amorphous Ga-Zn-O with Ga:Zn = 1:1, O atom (bonded to 3 Ga; 2.75 Å from the defect) at an O vacancy holding one H (charge -1; as H on metal; the missing O was bonded to 2 Ga and 1 Zn; nearest metals Ga at 1.7 Å, Ga at 2.0 Å, Zn at 2.2 Å, Ga at 3.6 Å and Ga at 3.6 Å); r2SCAN meta-GGA (remark: such values missed their lab check; a learned potential made the glass; metals trap two of the electrons); C_Q(¹⁷O): 5.43 MHz; asymmetry parameter of the nuclear quadrupole interaction: 0.37
amorphous oxide with a metal composition of In:Ga:Zn = 1:1:4, O atom (bonded to 1 Ga and 2 Zn; 2.96 Å from the defect) at an O vacancy (charge +2; the missing O was bonded to 4 Zn; nearest metals Zn at 1.9 Å, Zn at 2.0 Å, Zn at 2.2 Å, Zn at 2.5 Å and Zn at 3.4 Å); HSE06 on r2SCAN geometries (remark: such values missed their lab check; a learned potential made the glass; includes a lasting rearrangement of the glass); C_Q(¹⁷O): 4.88 MHz
amorphous In-Ga-Zn oxide (In:Ga:Zn = 3:1:1), O atom (bonded to 1 In, 1 Ga and 2 Zn; 3.53 Å from the defect) at interstitial H (charge -1; as H on metal; nearest metals Zn at 1.7 Å, In at 1.8 Å, Zn at 2.8 Å, Ga at 3.1 Å and In at 3.2 Å); HSE06 on r2SCAN geometries (remark: such values missed their lab check; a learned potential made the glass; usually not the lowest form at this charge; the sign means little, as η is near 1); C_Q(¹⁷O): 2.12 MHz
amorphous oxide with a metal composition of In:Ga:Zn = 1:4:1, O atom (bonded to 1 In and 2 Ga; 3.35 Å from the defect) at interstitial H (charge -1; as H on metal; nearest metals Ga at 1.6 Å, Zn at 2.7 Å, Ga at 3.1 Å, Ga at 3.2 Å and Zn at 3.3 Å); LAK on r2SCAN geometries (remark: such values missed their lab check; a learned potential made the glass; usually not the lowest form at this charge); C_Q(¹⁷O): 4.07 MHz
amorphous In-Zn oxide (In:Zn = 1:5), O atom (bonded to 1 In and 3 Zn; 3.67 Å from the defect) at interstitial H (charge +1; as a hydroxyl; nearest metals Zn at 2.2 Å, Zn at 2.3 Å, Zn at 2.5 Å, Zn at 2.8 Å and Zn at 2.9 Å); HSE06 on r2SCAN geometries (remark: such values missed their lab check; a learned potential made the glass); C_Q(¹⁷O): 2.07 MHz
amorphous oxide with a metal composition of In:Ga:Zn = 2:1:3, O atom (bonded to 2 In and 1 Zn; 2.75 Å from the defect) at interstitial H (charge -1; as H on metal; nearest metals In at 1.9 Å, In at 2.5 Å, In at 2.5 Å, Zn at 2.5 Å and Ga at 2.7 Å); LAK on r2SCAN geometries (remark: such values missed their lab check; a learned potential made the glass; usually not the lowest form at this charge); C_Q(¹⁷O): 3.72 MHz
amorphous In-Ga-Zn oxide (In:Ga:Zn = 1:3:6), O atom (bonded to 2 Ga and 1 Zn; 2.73 Å from the defect) at an O vacancy holding one H (charge +1; as H on metal; the missing O was bonded to 2 Ga and 1 Zn; nearest metals Ga at 1.8 Å, Ga at 1.8 Å, Zn at 2.6 Å, Zn at 3.2 Å and Ga at 3.4 Å); HSE06 on r2SCAN geometries (remark: such values missed their lab check; a learned potential made the glass); C_Q(¹⁷O): 5.12 MHz
amorphous oxide with a metal composition of In:Ga:Zn = 2:1:1, O atom (bonded to 1 In, 1 Ga and 2 Zn at 1.87 to 2.22 Å), pristine structure from quench run 8; r2SCAN with semicore states (remark: such values missed their lab check; a learned potential made the glass; the sign means little, as η is near 1); C_Q(¹⁷O): -3.13 MHz
amorphous In-Zn-O with In:Zn = 2:1, O atom (bonded to 2 In and 2 Zn; 2.92 Å from the defect) at an O vacancy (charge +2; the missing O was bonded to 4 In; nearest metals In at 2.4 Å, In at 2.4 Å, In at 2.7 Å, In at 2.9 Å and Zn at 3.6 Å); LAK on r2SCAN geometries (remark: such values missed their lab check; a learned potential made the glass); C_Q(¹⁷O): 3.78 MHz
amorphous In-Ga-O with In:Ga = 1:1, O atom (bonded to 2 In and 2 Ga; 3.42 Å from the defect) at interstitial H (charge +1; as a hydroxyl; nearest metals In at 2.4 Å, Ga at 2.4 Å, Ga at 2.5 Å, In at 2.6 Å and In at 3.8 Å); r2SCAN meta-GGA (remark: such values missed their lab check; a learned potential made the glass); C_Q(¹⁷O): 3.42 MHz; asymmetry parameter of the nuclear quadrupole interaction: 0.56
amorphous In-Zn-O with In:Zn = 1:1, O atom (bonded to 3 In and 1 Zn; to 2 In and 2 Zn without the defect; 2.01 Å from the defect) at an O vacancy with one H 4.1 Å away (charge -1; as H on metal; the missing O was bonded to 2 In and 2 Zn; the metals nearest to the vacant site are Zn at 1.6 Å, In at 1.8 Å, In at 2.5 Å, In at 3.1 Å and Zn at 3.3 Å); r2SCAN meta-GGA (remark: such values missed their lab check; a learned potential made the glass; metals trap two of the electrons, and in HSE06 such forms are almost never as stable as charge +1); C_Q(¹⁷O): -0.89 MHz; asymmetry parameter of the nuclear quadrupole interaction: 0.37
amorphous oxide with a metal composition of In:Ga:Zn = 1:2:1, O atom (bonded to 1 Ga and 2 Zn; 3.48 Å from the defect) at interstitial H (charge -1; as H on metal; nearest metals Zn at 1.6 Å, Ga at 1.8 Å, Ga at 2.6 Å, Ga at 3.2 Å and In at 3.2 Å); HSE06 on r2SCAN geometries (remark: such values missed their lab check; a learned potential made the glass; usually not the lowest form at this charge; includes a lasting rearrangement of the glass); C_Q(¹⁷O): 4.59 MHz